Formula	Symmetry	System	Method	Result
tetragonal Ni8Y3Ge8	I4/mmm, #139	-	r²SCAN	modulus of rigidity (G) 46 GPa; E-modulus 124 GPa
monoclinic Ti9Ca10H4O26	Pm, #6	-	r²SCAN	V/N 11 Å³ per atom
monoclinic Ir2Ru2V	C2/c, #15	-	r²SCAN	V/N 14 Å³ per atom
(111)-oriented monoclinic MoHgO4 surface	C2/c, #15	-	r²SCAN+U	surface energy γ 0.3 J/m²
cubic PdGe4O4	F-43m, #216	-	HSE06	theoretical smallest direct gap 3.55 eV
trigonal TiZr2Hf2RbN6	P-3m1, #164	-	r²SCAN	modulus of rigidity (G) 110 GPa; E-modulus 275 GPa
cubic In15YN16	I-43m, #217	-	r²SCAN+rVV10	density ρ 6.75 g cm⁻³; formation energy ΔEcp relative to the most competing phases 38 meV atom⁻¹; energy of cohesion 3.99 eV atom⁻¹
(100)-oriented Heusler Co2MnTi surface	Fm-3m, #225	-	r²SCAN	surface energy γ 2.7 J/m²
monoclinic SnZn2SiN4	Pc, #7	lithium substitutional on zinc (LiZn)	r²SCAN, against HSE06's band edges	depth of the impurity acceptor level above the top of the valence band 0.52 eV; min(ET − EV, EC − ET) for the deepest defect level 0.52 eV
monoclinic V5B12	C2/m, #12	-	r²SCAN	E_form -0.7 eV atom⁻¹
Mg2ZnWN4	Pmn21	-	r²SCAN+rVV10	theoretical bandgap energy 3.6 eV
(10-12)-oriented hexagonal SnCuLa3S7 surface	P63, #173	-	r²SCAN	surface energy γ 0.7 J/m²